optB88-vdW//r2SCAN+rVV10 gives the reaction AsH3 → AsH2* + H* (opening one of the surface's Si-O bonds) on amorphous SiO₂ dried to 1.4 free OH per nm², with strained Si atoms exposed (1.45 nm² supercell) (remark: not checked against measurements; one patch of a glass that a learned potential made; the slab has a lower form) a reaction energy with the products still adsorbed, referenced to the separated reactants of -0.73 eV.
PBEsol gives perovskite SrTiO3 ((110) film at -2% biaxial strain, space group Imm2, pseudocubic axes a ≤ b) (remark: the same calculation in r2SCAN+rVV10 missed its lab check; functionals disagree on whether it's polar; the cell is polar, so this may be a frozen ferroelectric's response; r2SCAN+rVV10 missed a lab check of how strain shifts anatase's soft mode; omits the quantum motion that keeps real SrTiO3 non-polar) a frequency of the a-polarised soft phonon of 52 cm⁻¹, a soft phonon frequency for polarization along b of 52 cm⁻¹, an ω_soft (E ∥ c) of 133 cm⁻¹, a soft-mode share of the a-axis lattice permittivity of 0.37, a fraction of the b-axis ionic permittivity due to the soft mode of 0.35 and a relative contribution of the soft mode to the lattice dielectric constant along c of 0.85.
r2SCAN+rVV10 predicts that one H2O molecule in a-Si:H (10% H, H₁₂Si₁₀₈ cell) (static, min.-energy site, 1 cell, d(center–nearest atom) = 2.66 Å in pristine glass, min. contact d(H···H) = 1.77 Å) (remark: a learned potential made the glass; bonds of the glass change; for the intact gas, which may also react with the glass) has a 7th highest harmonic normal-mode frequency of the gas species with the glass network fixed of 290 cm⁻¹, a 8th highest harmonic normal-mode frequency of the gas species with the glass network fixed of 170 cm⁻¹ and a 9th highest harmonic normal-mode frequency of the gas species with the glass network fixed of 160 cm⁻¹.
CCSD(T)//ωB97X-D3(BJ) gives dissociative electron ionisation of an isolated SiH(OH)₂ molecule into SiH(OH)⁺, neutral OH and 2 outgoing electrons (remark: not checked against measurements) a reaction threshold energy from thermochemistry at 0 K of 12.69 eV.
PW6B95-D3(BJ)//ωB97X-D3(BJ) predicts that the gas-phase oxidative addition RhCl(CO) + CH4 → RhH(CH3)Cl(CO) (remark: the same calculation in ωB97M-V missed its lab check on transition metals' reaction enthalpies) has a Δ_rH(298 K) of -43.1 kJ/mol.
ωB97M-V//ωB97X-D3(BJ) gives the gas-phase fragmentation [Mo(C₂H₄)(CO)₅]⁻ (weakly associated fragments) → [Mo(C₂H₄)(CO)₄]⁻ + CO (remark: not checked against measurements) a dissociation energy at 0 K of 0.56 eV.
PBEsol ΔSCF on r2SCAN+rVV10 geometries gives a Hf atom (in C6H18HfN3; bonded to 3 N, and to 2 W of the surface) of the adsorbed product of the step Hf(NMe2)4 → Hf(NMe2)3* + NMe2* on bare W(110) (coverage 0.88 per nm²) (remark: not checked against measurements; the product may have lower forms; less sure for a transition metal in a compound) a core-level Hf 4f7/2 binding-energy shift (relative to Hf bonded to 4 N in gaseous Hf(NMe2)4, after adding the adsorbate-free surface's work function) of -0.30 eV.
transition-state theory on optB88-vdW//r2SCAN+rVV10 (no better than guessing on published processes) predicts that the initial uptake of Mo(C6H6)2 after the inhibitor (dimethylamino)trimethylsilane (100 Pa; a full layer wherever it stays) on bare Mo(110) against amorphous Si₃N₄ having 4.3 NH₂ and 4.3 NH sites per nm² (10 Pa precursor partial pressure) (remark: r2SCAN+rVV10 missed its lab check on sticking probabilities; first steps on ideal surfaces, not a film's selectivity; one patch of a glass that a learned potential made; the limits are for a further step that takes 1 s or no time; the slab has a lower form; this approach missed its lab check on selectivity; uptake on Mo(110) is rough; uptake on Si3N4 may be too low) has a lower bound on the base-10 logarithm of the uptake rate on Mo(110) relative to Si₃N₄ at 150 °C of 6.5, a lower bound on the base-10 logarithm of the uptake rate on Mo(110) relative to Si₃N₄ at 250 °C of 5.3, a lower bound on the base-10 logarithm of the uptake rate on Mo(110) relative to Si₃N₄ at 350 °C of 4.5, an upper limit of the common logarithm of the uptake rate on Mo(110) divided by that on Si₃N₄, 150 °C of 9.1, an upper limit of the common logarithm of the uptake rate on Mo(110) divided by that on Si₃N₄, 250 °C of 7.2 and an upper limit of the common logarithm of the uptake rate on Mo(110) divided by that on Si₃N₄, 350 °C of 6.0.
transition-state theory on ωB97M-V//r2SCAN+rVV10 gives the reaction SiMe3Cl → SiMe3* + Cl* (SiMe3Cl = chlorotrimethylsilane) on a-Al₂O₃ with an OH site density of 7.2 sites/nm² (surface cell area 1.11 nm², p = 10 Pa) (remark: r2SCAN+rVV10 missed its lab check on sticking probabilities; one patch of a glass that a learned potential made; the slab has a lower form; with estimated vibrations) a lg(k/s⁻¹) for the reaction starting from the adsorbed state, 250 °C of 0.0.
optB88-vdW//r2SCAN+rVV10 predicts that an inhibitor layer of butanoic acid (bound by nPrCOOH → C4H7O2* + ½ H2) on clean (111) facet of Cu (1.48 nm² supercell) (remark: r2SCAN+rVV10 missed its lab check on layers' densities and losses) has an areal density at saturation (limit: no sites left, or further molecules bound more than 0.6 eV less strongly than the first) of 5.4 molecules per nm².
PBE0-D3(BJ)/SMD//B3LYP-D4 with 12 explicit outer waters gives the ligand-exchange equilibrium [SnF₂(OH)₂(H₂O)₂] + HF ⇌ [SnF₃(OH)(H₂O)₂] + H₂O in water (remark: not checked against measurements, and ωB97M-V/SMD's mean absolute error on binding constants is 1.8 log units) a logarithmic equilibrium constant log K at 25 °C of 3.4.
RPBE on rescaled rev-vdW-DF2 geometries gives a single Al-for-Ir substitution in the uppermost atomic plane of Ir(100) (remark: the same calculation in rev-vdW-DF2 missed its lab check on pure metals; the real surface reconstructs, unlike this one) a reaction energy ΔE for host + Al(s) → Al-substituted host + Ir(s) of -1.63 eV and a seg. energy (ref. like site at depth 3.8 Å, negative favors this site) of -0.32 eV.
rev-vdW-DF2 gives an ordered monolayer of the thiol C10H5F17S (R-SH → RS* + H*, R = 1H,1H,2H,2H-perfluorodecyl, H* on a surface anion) on (001) face of bare monoclinic HfO₂ (molecular coverage 2.53 nm⁻², 2 per periodic cell) a n(gauche) for the tail bonds of 0 per cell, a number of adsorbate–surface bonds averaged over the molecules of 2 per molecule and a mean molecule–substrate sulfur–hafnium bond distance of 2.73 angstrom.
r2SCAN gives the threading dislocation with b = 1/3⟨11-23⟩ (mixed type) in aluminum nitride (space group P6₃mc) (b = 1/3⟨11-23⟩, line direction [0001], slip plane (11̄00), lowest-energy core found, dislocation dipole with 17 Å core separation) (remark: the same calculation in HSE06 missed its lab check) a highest occupied electronic state of the two cores, referenced to the bulk valence band edge (bulk E_g = 4.91 eV) of 0.74 eV and an energy of the lowest empty state with respect to the top of the bulk valence band, taken over both cores, at a bulk energy gap of 4.91 eV of 4.04 eV.
r2SCAN+rVV10 predicts that the reaction P=O + HF → P(F)-OH of one molecule with one P=O bond in P-doped silica glass (PSG, atomic P/Si = 1/8, Si₃₂P₄O₇₄ supercell) (for a typical P=O bond of 1.45 Å, d(P–O) = 1.45, 1.55, 1.55, 1.59 Å at the attacked P, doubly bonded O coordinated to 1 P) (remark: not checked against measurements; the glass is a bond-switching model) has an energy of the pre-reaction complex relative to the gas-phase molecule and the bare glass of -0.76 eV.
ωB97X-D3(BJ) predicts that gaseous SiEtF2⁻ (singlet, anion of: ethyldifluorosilicon) has a zero-point energy of 1.894 eV.